DFT results

Compound  Symmetry  System  Functional  Remark  Pair interaction energy (negative = attractive) [eV]
Ag2In9Pb  C2/m  far pair  DFT-PBEsol  doubtful: the k-mesh, or the interpolation on it, may be too coarse  -0.045
Ti4MoRh11  Amm2, No. 38  two dopants in close proximity  DFT-HSE06  doubtful: it includes the strain energy of another functional's geometry  0.141
Be8PO7  Cm  far pair  PET-OMat-S (machine-learned potential)  doubtful: the cell, or its vacuum, may be too small for this result  -1.496
Ti7PtC5  R-3m, No. 166  middle impurity pair  PET-OMat-S (machine-learned potential)  -  -0.179
Ba2ZnSi2SO6  P1, No. 1  two dopants in close proximity  r2SCAN+SOC  -  0.834
K4Sc2In2PO7  Cm, No. 8  two dopants in close proximity  HSE12s  doubtful: it includes the strain energy of another functional's geometry  -2.346
Zn2Si33C35  R3, No. 146  large pair separation  r2SCAN+rVV10  doubtful: it includes the strain energy of another functional's geometry  -0.211
Hf2Nb16C15  P1, No. 1  two dopants in close proximity  r2SCAN+rVV10+SOC  doubtful: it includes the strain energy of another functional's geometry  0.144
Hf2ZrTiAsS7  P1, No. 1  middle impurity pair  HSE06+D3(BJ)  doubtful: it includes the strain energy of another functional's geometry  -0.228
Pd7AuIn4  Cm  middle pair  DFT-r2SCAN  doubtful: the reference from which the result counts may be unsound  0.059
Hf4Ti4Al15Ga  P1  middle pair  DFT-HSE06  doubtful: it includes the strain energy of another functional's geometry  0.004
Ca7Mg2SN5  P1, No. 1  middle impurity pair  DFT-HSE06  doubtful: the reference from which the result counts may be unsound  0.560
ZnCo5Al3Si6  C2/m, No. 12  middle impurity pair  DFT-PBEsol  doubtful  0.401
Ga13Pb2Al10N25  P1, No. 1  large pair separation  PET-OMat-S (machine-learned potential)  -  0.661
FeCo11Ni3Cu3  Cm, No. 8  two dopants in close proximity  EAM (force field)  -  0.007
Mg3Cd3Hg9P2Te13  Cm, No. 8  two dopants in close proximity  DFT-HSE06  doubtful: it includes the strain energy of another functional's geometry  -0.109
Y7RuO12  P1, No. 1  two dopants in close proximity  r2SCAN-L  doubtful: it includes the strain energy of another functional's geometry  -0.279
Mg10Zn2Sc  P-1, No. 2  large pair separation  DFT-HSE06  doubtful: it includes the strain energy of another functional's geometry  -0.058
Zr6Ni2Si5Ge  P1, No. 1  large pair separation  mBEEF  doubtful: it includes the strain energy of another functional's geometry  0.024
Cs4LiNi5S8  Pm, No. 6  two dopants in close proximity  DFT-r2SCAN  -  0.669
Sc14Hf14Ir19Pd2  P1, No. 1  large pair separation  DFT-r2SCAN  doubtful: the cells may differ in a second way, such as a distortion that only some of them made, so their differences needn't come from the stated change  -0.101
ZnW8N9  R3m, No. 160  large pair separation  DFT-HSE06  doubtful: it includes the strain energy of another functional's geometry  0.391
Pd8Al7Ga  Cmmm  middle pair  PET-OMat-S (machine-learned potential)  -  -0.002
HfNb5Mn4Ru2  I4mm, No. 107  large pair separation  BEEF-vdW  doubtful: it includes the strain energy of another functional's geometry  -0.170
Cs2Fe2TeI7  P1, No. 1  middle impurity pair  DFT-HSE06  not the ground state; doubtful: it includes the strain energy of another functional's geometry  -0.786
Ba4CuPt7  P2/m  far pair  PET-OMAD-S (machine-learned potential)  -  -0.004
MoGe5N8  Pm, No. 6  middle impurity pair  DFT (LDA)  doubtful: it includes the strain energy of another functional's geometry  -0.494
Ti17Sn  Pmmm  middle pair  HSEsol  doubtful: it includes the strain energy of another functional's geometry  0.011
Cd4Zn3SeS6  C2, No. 5  large pair separation  Stillinger-Weber (force field)  -  -0.087
Ti8Al7Ge  Fmmm  middle pair  DFT (LDA)  doubtful: it includes the strain energy of another functional's geometry  0.042
In15Ga9Te12As2Se10  Cm, No. 8  two dopants in close proximity  HSE06+D3(BJ)  doubtful: it includes the strain energy of another functional's geometry  -0.395
Ti8MoSi3C3  Cmcm, No. 63  large pair separation  DFT-HSE06  doubtful: it includes the strain energy of another functional's geometry  0.257